Calculated properties

Within DFT-r2SCAN, CsTaS3 in P21 is found to have a high-frequency dielectric constant ε∞ (r2SCAN) of 5.58.
Within r2SCAN+rVV10, the (13-5) surface of Ca15Mg6Sb4As2S12 in C2/m (remark: may be polar) is found to have a surface energy of 0.65 J/m^2.
SiTe2 in I-4 was studied in DFT-r2SCAN, where its mean atomic volume equals 49.1 A^3/atom.
MgHf2O5 in Cmcm was studied in DFT-HSE06, where its mean atomic volume equals 13.3 A^3/atom.
Within revTPSS, a hydrogen interstitial defect in ordered RhIn0.5Ga0.5 in P4/mmm (remark: in a cell of 16 atoms) is found to have a binding energy (BE) of one additional H atom of -1.02 eV and a change in cell volume induced by one extra hydrogen atom of 3.4 Å3.
Within DFT-r2SCAN, a (110)-oriented surface of ScBO3 in Cmcm is found to have an ionisation energy of 6.91 eV.
Within the study of a defect (r2SCAN+rVV10, against HSE06's band edges, with one trapped carrier's self-interaction removed), arsenic at the selenium position in Ge(SeO3)2 in Pa-3 is found to have a formation energy of the dopant with the Fermi level at midgap of 0.88 eV.
Within DFT-r2SCAN, Pa3Ge in Pm-3m is found to have a computed Eg of 0.00 eV.
HfTi3GeSi7 in P-1 was studied in DFT-r2SCAN, where its formation energy from the elements equals -0.48 eV per atom.
Within DFT-r2SCAN, BiVO4 in P-4 is found to have a magnetic moment of 0.00 Bohr magnetons per atom.
LiBS2 in Pna21 was studied in DFT-HSE06, where its computed minimum vertical gap between the valence and conduction bands equals 4.52 eV.
Within DFT-HSE06, Li23N8H in P3m1 is found to have a mean atomic volume of 8.4 A^3/atom.
Within PET-OMat corrected by r2SCAN, by classical dynamics, Cu5MnSe4 in Imma (element: Cu, temperature: 600, vacancies: 0) is found to have a log Cu tracer diffusivity (or upper bound) in the defect-free crystal at 600 K of -6.31 log₁₀ of cm²/s.
DyAsTe in P4/nmm was studied in DFT-r2SCAN, where its density equals 8.09 g/cm³, its E_hull (compound itself excluded from the hull) equals 47 meV/atom and its electronic density of states at the Fermi level N(EF) equals 0.31 per eV per atom.
Within DFT-r2SCAN, a (20-1)-oriented surface of KBa14GdSc16O40 in Pm is found to have a surface energy of 0.86 J/m^2.
(C16H17ONSe)(C16H17O2N) in P1 was studied in r2SCAN+D4, where its density equals 1.48 g/cm³ and its E_hull (compound itself excluded from the hull) equals 187 meV/atom.